Calculated properties

compound, symmetry, case, functional, result
ordered CrSn0.75Ge0.25P2O8, Cm, -, r2SCAN+U, compression modulus 49 GPa
BaNiO2, Cmcm, He interstitial, r2SCAN+U, single-atom helium binding energy in the host -0.62 eV; partial atomic volume of a single added He atom 3.8 Å^3; change in total magnetic moment of the cell on adding one He atom 0.00 Bohr magnetons
Ba2ZnAs2, Ibam, -, r²SCAN, density 5.29 g cm⁻³; signed distance to the hull of all other phases (positive above) -65 meV atom⁻¹; cohesion energy 3.42 eV atom⁻¹
Ni7Si16As, Fm-3m, -, r²SCAN, volume per atom 13.7 Å^3/atom